With DFT (r2SCAN), we obtain for strontium gallium aluminum sulfide (Sr2GaAlS5) (space group No. 36) an E above hull of 82 meV atom⁻¹, an energy of cohesion of 4.42 eV/atom and a volumetric mass density of 3.59 g/cc.

Calculations on NaTl(SO4)2 (space group C2/m) with DFT (r2SCAN) yield an electric field gradient V_zz at S of -2.94 ×10²¹ V/m², an EFG asymmetry (S) of 0.14, an unsigned quadrupole coupling constant (QCC) of S of 4.94 MHz and a highest zero-field quadrupole resonance frequency of the S nuclei of 2.48 MHz.

Calculations on zinc iridium chloride (ZnIrCl6) (space group No. 5) with hybrid DFT (HSE06) yield a computed E_g^dir of 0.83 eV.

With r2SCAN+rVV10, we obtain for C16H12Cl4N2 (space group No. 14) an electric field gradient V_zz at N of -9.93 ×10²¹ V/m², an EFG asymmetry (N) of 0.17, an unsigned quadrupole coupling constant (QCC) of N of 4.91 MHz and a highest zero-field quadrupole resonance frequency of the N nuclei of 3.88 MHz.

Calculations on FeGeO3 (space group No. 15) with r2SCAN+U yield a ratio of bulk modulus to shear modulus of 2.98, a speed of longitudinal sound waves of 5.68 km/s, a transverse sound velocity of 2.73 km/s, a mean sound velocity v_m of 3.07 km/s, a Debye temperature θ_D of 396 K and a minimum lattice contribution to the thermal conductivity of 1.2 W/mK.

Calculations on PdNb2Se2S4 (space group No. 12) with r2SCAN+rVV10 yield a C44 of 27.6 GPa, a C55 of 17.5 GPa, a C66 of 8.1 GPa, a C15 of 3.5 GPa, a C25 of 4.5 GPa and a C35 of 20.8 GPa.

Calculations on ReCoB (space group Pnma) with DFT (r2SCAN) yield a volume-normalized absorption cross section of a small nanosphere in water (400–700 nm) of 10 μm²/μm³ and a volume-normalized absorption cross section of a small nanosphere in water (700–1350 nm) of 2.7 μm²/μm³.

With r2SCAN+U, we obtain for cesium strontium uranium oxide (Cs3Sr2UO6) (space group No. 12) an E above hull of 0.0 meV atom⁻¹ and a volumetric mass density of 6.21 g/cc.

Calculations on potassium gold iodide (KAuI2) (space group No. 166) with r2SCAN shifted to the HSE06 gap + SOC yield a direct absorption onset at α = 1 μm⁻¹ of 4.31 eV, a computed E_onset − E_g of 0.63 eV, a direct absorption onset at α = 10 μm⁻¹ of 4.74 eV, a direct absorption coefficient at 589 nm of 0.00 per μm and a maximum theoretical PV efficiency for a 0.5-micrometer-thick absorber (direct absorption only) of 0.0 %.

With DFT (r2SCAN), we obtain for Sr2ZrF8 (space group I-42m) a mean atomic volume of 15.6 Å³/atom.

With DFT (r2SCAN), we obtain for Ba2Sr6RhPd intermetallic (space group No. 225) an electric field gradient V_zz at Ba of 0.00 ×10²¹ V/m², an electric field gradient V_zz at Sr of -7.86 ×10²¹ V/m², an EFG asymmetry (Sr) of 0.00, an unsigned quadrupole coupling constant (QCC) of Sr of 57.9 MHz, a highest zero-field quadrupole resonance frequency of the Sr nuclei of 9.66 MHz and an electric field gradient V_zz at Rh of 0.00 ×10²¹ V/m².

Calculations on indium aluminum molybdenum oxide (In2AlMoO6) (space group No. 146) with r2SCAN+U yield an E(VB) − E(VB−1) in the spin channel of the valence-band maximum of 0.07 eV.

Calculations on chromium zirconium vanadium oxide (CrZrVO6) (space group No. 102) with r2SCAN+U yield a μ_0M_s of 0.36 T.

Calculations on iridium platinum boride (IrPtB) (space group No. 43) with DFT (r2SCAN) yield a N_5d(E_F) of Ir in states/(eV·Ir atom) of 0.54, a N_5d(E_F) of Pt in states/(eV·Pt atom) of 0.47 and a N_2p(E_F) of B in states/(eV·B atom) of 0.081.

Calculations on sodium thallium oxide (Na3TlO2) (space group No. 62) with DFT (r2SCAN) yield an elastic shear modulus of 28.0 GPa, a Young's modulus E of 68.8 GPa, a Poisson coefficient of 0.23, a volumetric mass density of 4.97 g/cc, an inverse volume compressibility of 42.3 GPa and a universal elastic anisotropy index of 0.04.

With DFT (r2SCAN), we obtain for TaPdCu (space group P-6m2) an electric field gradient V_zz at Ta of 2.51 ×10²¹ V/m², an EFG asymmetry (Ta) of 0.00, an unsigned quadrupole coupling constant (QCC) of Ta of 192 MHz, a highest zero-field quadrupole resonance frequency of the Ta nuclei of 41.2 MHz, an electric field gradient V_zz at Pd of 2.17 ×10²¹ V/m² and an EFG asymmetry (Pd) of 0.00.

With r2SCAN+U+rVV10, we obtain for MnGeO2 (space group No. 4) (remark: elastically unstable) a C46 of 0.1 GPa.

With r2SCAN+rVV10, we obtain for C8H8I2 (space group P21/c) a distance between the nearest carbon and hydrogen atoms of 1.08 angstrom, a smallest carbon–carbon separation d_min of 1.39 angstrom and a distance between the nearest carbon and iodine atoms of 2.21 angstrom.

Calculations on Bi2TeO6 (space group Cmce) with r2SCAN shifted to the HSE06 gap yield an index of refraction for a-polarized light (589 nm) of 2.31, a refractive index at 589 nm for light polarized along b of 2.30 and a refractive index for 589 nm light polarised parallel to the c-axis of 2.37.

With r2SCAN+rVV10, we obtain for CaN2I2 (space group No. 12) a N 2p orbital occupancy per atom of 3.0, a VBM-referenced center of mass of the occupied N 2p partial DOS of -4.91 eV, an I 5p orbital occupancy per atom of 5.7 and a VBM-referenced center of mass of the occupied I 5p partial DOS of -1.04 eV.

With r2SCAN+U, we obtain for CrP2O7 (space group No. 4) an elastic shear modulus of 45.5 GPa, a Young's modulus E of 112 GPa, a Poisson coefficient of 0.23, a volumetric mass density of 3.04 g/cc, an inverse volume compressibility of 61.2 GPa and a universal elastic anisotropy index of 2.5.

Calculations on Pd13Ag3 intermetallic (space group No. 38) with DFT (r2SCAN) yield a ΔE_f of -0.01 eV/atom.

Calculations on La4Sb2N2Se (space group C2/m) with r2SCAN+rVV10 yield a CIELAB lightness L* of 63, a CIE 1976 a* coordinate of -1, a CIELAB b* (+ yellow, − blue) of -4 and a CIELAB chroma C* of 4.

With r2SCAN+U, we obtain for lithium lead uranium chloride (LiPbUCl6) (space group No. 163) a Pb 6s orbital occupancy per atom of 2.0, a VBM-referenced center of mass of the occupied Pb 6s partial DOS of -8.27 eV, a Pb 6p orbital occupancy per atom of 1.1, a U 6d orbital occupancy per atom of 1.6, a U 5f orbital occupancy per atom of 3.2 and a VBM-referenced center of mass of the occupied U 5f partial DOS of -0.10 eV.